DFT results

Task: estimate the HISS+SOC result for a (0001) film of calcium (Ca) (ca. 13 Å thick, outermost calcium exchanged for strontium).
Answer: work function 3.09 eV

Task: estimate the r2SCAN+D3(BJ)-ATM result for Ag substituting for Si in Ba3SiO5 (I4/mcm) (1 in 4).
Answer: theoretical widest band gap in the vicinity of the Fermi level 3.052 eV and theoretical HOMO-LUMO energy gap ΔEHL 0.000 eV

Task: estimate the r2SCAN+D3(BJ) result for a F_N center (3-fold site) in ditungsten trinitride (W₂N₃) (P6₃/mmc) (1 in every 24 substituted).
Answer: lattice constant a 2.885 Å, c 15.48 Å, mean dopant-site bond length (CN = 3) 2.183 Å and ΔV/V (per-atom volumes) 0.413 %

Q: What does rev-vdW-DF2 give for Ca₆Mg₅Al (C2/m)?
A: The electronic density of states near the Fermi level (within about 0.4 eV) is 0.761 states/eV per atom.

Q: What does DFT-r2SCAN give for a Ba_K center (6-fold site) in K₂NaBP₂ (C2/m) (1 in every 12 substituted)?
A: The net spin magnetic moment per cell is 1 μB and the largest atomic spin magnetic moment is 0.103 μB.

Task: estimate the DFT-HSE06 result for Mg substituting for In (site 2 of 3) in In5AlP6 (Pmm2) (1 in 10) (remark: doubtful: it includes the strain energy of another functional's geometry).
Answer: substitution energy 0.61 eV

Task: estimate the DFT-PBEsol result for MgPb₅Cu₄In₄ (C2/m).
Answer: mean nearest-neighbour (NN) distance of magnesium for a coordination number of 4 2.804 Å and mean nearest-neighbour (NN) distance of lead for a coordination number of 4 2.916 Å

Task: estimate the r2SCAN+D3(BJ)-ATM+SOC result for a Siᵢ⁰ center in ZrPtSi₂ (P2₁/m) (32-atom supercell, referenced to the pure elements) (remark: doubtful: it includes the strain energy of another functional's geometry).
Answer: formation energy E_f 3.67 eV

Experimentally, undoped MgTiO3 (R-3) has a band gap of 3.7 eV (298 K).
Q: What does B3PW91 give for a vanadium atom occupying a Ti lattice site in LiNbO3-type magnesium titanate (1 in every 8 substituted) (remark: doubtful)?
A: The theoretical widest band gap in the vicinity of the Fermi level is 2.699 eV.

Task: estimate the DFT-HSE06 result for Cu₂GeS₂Se(010) surface (Imm2) (11.2 Å thick film).
Answer: theoretical lowest direct band-gap energy E_dir 0.843 eV

Q: What does DFT-PBEsol give for CoZnSn (Ama2)?
A: The atomic volume is 16.5 A^3/atom.

Task: estimate the DFT-HSE06 result for Ca₂ScCu₉(100) surface (C2/m) (4.1 Å thick film) (remark: doubtful: it includes the strain energy of another functional's geometry).
Answer: γ_surf 0.95 J m-2